We ran HSE on a Ga dangling bond back-bonded to three N atoms near the SiO2/GaN(1-100) interface (0.6 Å into the GaN from interface 1) (remark: one site in one model; one charge is only metastable; this method failed its lab check on Si and SiC) and found that its defect transition level (0/-1) above EV of GaN is 3.74 eV.